First-principles data

We ran HSE06 on r2SCAN geometries on an O atom (bonded to 1 Ga and 3 Zn; 3.22 Å from the defect) at interstitial H (charge -1; as a hydroxyl; nearest metals Zn at 2.3 Å, Zn at 2.5 Å, Zn at 2.5 Å, Zn at 2.6 Å and Ga at 2.9 Å) in amorphous 1:1:4 indium-gallium-zinc oxide (remark: such values missed their lab check; a learned potential made the glass; it may ionize in a larger cell; metals trap two of the electrons, and in HSE06 such forms are almost never as stable as charge +1; includes a lasting rearrangement of the glass) and found that its ¹⁷O NMR quadrupolar coupling parameter C_Q is -1.91 MHz.
When the reaction SiH4* → SiH3* + H* on Si-terminated NbSi2(10-12) precovered with 3.9 N(CH3)2 per nm² (1.53 nm² cell) is calculated with harmonic transition-state theory on rev-vdW-DF2 (remark: this method missed its lab check on clean surfaces' barriers; the layer rearranges into a higher form than its reference, and a lower one may exist; any barrier to entering the layer is left out), the log₁₀ of the reaction probability per gas-surface collision at 300 °C, without blocking by the layer is -0.7.
We ran PBEsol on r2SCAN geometries on indium diffusion via vacancies in RuTi in Pm-3m, No. 221 (substituting for Ti, as a complex with a vacant Ti site) (remark: the same calculation in r2SCAN missed its lab check; an upper bound) and found that its activation energy of diffusion at a fixed vacancy concentration is 2.76 eV.
When intact adsorbed HfCp(NMe2)3 on F-terminated amorphous HfO2 (6.7 F nm⁻²) (at a coverage of 0.84/nm²) is calculated with r2SCAN on r2SCAN+rVV10 geometries (remark: one small patch, and a learned potential made the glass; the surface is metastable, as it has a lower form), the change in vacuum level on adsorption (after minus before) is -1.31 eV.
We ran r2SCAN+rVV10 on O adsorbed on clean Au(111), coverage 10.3 nm⁻² (0.87 nm² surface cell) (remark: a rebuilt layer, which a real surface needn't reach; from a provisional projection) and found that its average back-bond ICOHP to Au before surface modification (bonds that stay intact, surface Au that receives 1 added O) is -0.67 eV and its back-bond strength as mean ICOHP after modification, intact Au–Au bonds of surface Au bonded to 1 added O is -0.64 eV.
We ran RPBE on r2SCAN geometries on K on Pd's site in amorphous Pd80Si20 (mean over sites) (remark: not checked against measurements; a learned potential made the glass) and found that its site-substitution energy against elemental bulk K and Pd is 2.22 eV.
We ran rev-vdW-DF2 on the Pd_Si defect 3.1 Å beneath the Ni-terminated (100) surface of δ-Ni2Si (unit cell with b < a < c) (remark: a whole plane shifted sideways, so it may depend on the slab's size) and found that its height h of Pd above the top atoms of the bare surface is -2.94 Å, its displacement Δr of Pd from its nominal lattice site is 0.17 Å, its r(Pd–nearest Ni) is 2.41 Å, its r(Pd–nearest Si) is 2.50 Å, its Pd Bader charge is -0.40 e and its max. host atom displacement is 0.69 Å.
We ran r2SCAN molecular dynamics on the Te primary knock-on atom (PKA) in Sb2Te3 (tetradymite, 140-atom cell, T = 0 K, lattice relaxed with r2SCAN+rVV10, knock-on atom with 3 Sb neighbours, direction about 3° from pointing straight at one of them, 3° from pointing straight at a bonded neighbour, 53° to the c axis, 0.2 Å miss distance from the Sb atom 3.0 Å ahead, one MD trajectory, recoil energy 35.7 eV) and found that its recoil atom kinetic energy after 882.19 fs is 0.48 eV and its recoil atom kinetic energy after 1324.69 fs is 0.13 eV.